1. CoIn$_{8}$ (P$\bar{6}$2m, #189): HISS calculated band gap 0.00 eV
2. RhCu (I41/amd), (100) surface, 11.1 Å film: HSE12 calculated band gap 0.00 eV
3. InGa$_{3}$Al$_{2}$N$_{6}$ (P31m, #157): r²SCAN+rVV10 calculated band gap 2.58 eV
4. MnPt$_{2}$Se$_{6}$ (C2/m, #12), freestanding sheet, 1L: PBEsol+DMFT calculated band gap 0.71 eV
5. Ba$_{2}$ThAg$_{2}$Se$_{5}$(010) slab (C2/m, #12), slab thickness = 4.3 Å: HSE06 calculated band gap 2.80 eV
6. LaAu$_{3}$As$_{2}$(010) slab (P$\bar{1}$, #2), slab thickness = 14.1 Å: r2SCAN calculated band gap 0.00 eV
7. KNa2VO4 (I-42m), (100) surface, 14.3 Å film: vdW-DF-cx calculated band gap 3.49 eV
8. MoCu(110) slab (P4/mmm, #123), slab thickness = 9.1 Å: HISS calculated band gap 0.00 eV
9. Hf$_{2}$Ga$_{2}$Al(100) slab (Fdd2, #43), slab thickness = 7.0 Å: HSE03 calculated band gap 0.00 eV
10. GaSbSe$_{2}$Te (P3m1, #156): HSE06+D3(BJ) calculated band gap 0.00 eV
11. Ba$_{2}$Sr$_{3}$Ta$_{4}$O$_{15}$ (P3m1, #156): HSE06 calculated band gap 4.55 eV
12. In$_{4}$HgTe$_{3}$(010) slab (P2/c, #13), slab thickness = 8.7 Å: HSE06 calculated band gap 0.00 eV
13. PtGe2 (Fm-3m): TM calculated band gap 0.00 eV [observed: PtGe2 (Pnnm): band gap = 0 eV (metallic, no gap)]
14. Nb$_{2}$RhCo$_{2}$(100) slab (P4/mbm, #127), slab thickness = 10.1 Å: HSE06 calculated band gap 0.00 eV
15. LaSc$_{5}$Zn$_{4}$, (101) thin film, ≈10-Å-thick layer with the outermost Sc substituted by Zr, indices in the ordered crystal's lattice basis: HSE06 calculated band gap 0.00 eV
16. Ag$_{2}$SnSe$_{2}$Te (Cmc2$_{1}$, #36): HISS calculated band gap 1.19 eV